compound & space group & system & functional & remark & result \\
\hline
H-terminated Si(100)-(2×1) with one H per dimer atom & - & reaction Si-H* + SiHCl3 → Si-SiHCl2* + HCl (ligand exchange on a hydrogen-ended surface), in-plane supercell area 1.18 nm² & RPBE//r2SCAN+rVV10 & not checked against measurements & E$_{ads}$ of the unreacted molecule (negative = bound) 0.24 eV; energy change on going from the separated reactants to the separated products 0.93 eV; reaction energy to the adsorbed product state, referenced to the separated reactants, before desorption 1.30 eV; product desorption energy -0.37 eV \\
GaN(10-10), with one F on each top Ga and one H on each top N & - & surface Ga atom (bonded to F and 3 N; 1.6 Å below the surface's top heavy atom; one of 6 alike) & PBEsol ΔSCF on r2SCAN+rVV10 geometries & its lab check passed, but had no case like this; its calibration, in a metal, may not carry over & gallium 2p3/2 ionisation energy referred to the vacuum level and calibrated against one measured line 1123.65 eV \\
4H-SiC & P63mc & Ag on Si's site, on the 2b site with 4 C neighbours at a mean 1.89 Å & r2SCAN with HSE06 band edges & - & zero-phonon line energy E$_{ZPL}$ for capture of a hole by the defect with charge -1 1.69 eV; relaxation energy for hole capture in charge state -1 0.22 eV; ⟨ħω⟩ (h⁺ capture, initial q = -1) 81 meV; lower-bound Huang-Rhys factor for capture of a hole by the defect with charge -1 2.7; classical barrier ΔE$_{b}$ for non-radiative hole capture in the -1 charge state 2.49 eV; PL FWHM (300 K, hole capture, initial charge -1) 0.33 eV \\
decomposition of surface-bound WF$_{3}$ to surface-bound WF$_{2}$ and fluorine adatom on W(110) & - & - & RPBE//rev-vdW-DF2 & this method puts whole depositions too far uphill & Δ$_{r}$E for separately adsorbed species 0.12 eV \\
SiH3 adsorbed on Ir(111) precovered with 7.8 Si per nm² & - & 1.03 nm² cell & r2SCAN+rVV10//rev-vdW-DF2 & the same calculation in rev-vdW-DF2 missed its lab check on clean surfaces; an adsorbed state may be short-lived & change in adsorption energy relative to the clean surface (positive = weaker binding) 0.38 eV \\
CoSi$_{2}$ & Fm-3m & Sb interstitial & RPBE + defect scattering theory & not checked against measurements; may not be converged with the cell's size & dρ_0/dc (c → 0) 8.95 μΩ cm per at.% \\
phenol adsorbed on bare Co(0001) & - & molecular adsorption, coverage 1.19 nm⁻² & r2SCAN+rVV10 & - & net QTAIM charge of the adsorbate -0.49 e; adsorbate-induced work function change -1.27 eV; absolute Hirshfeld spin moment of the adsorbate 0.26 μ_B \\
alpha-Ge & - & substitutional C, Δμ$_{i}$ = 0 for all elements, relative to the elemental phases & r2SCAN with HSE06 band edges & an unsure finite-size correction; not checked against measurements & defect formation enthalpy with the Fermi energy at midgap 2.58 eV; thermodynamically stable charge state at E$_{F}$ = E$_{VBM}$ + E$_{g}$/2 0.00 e \\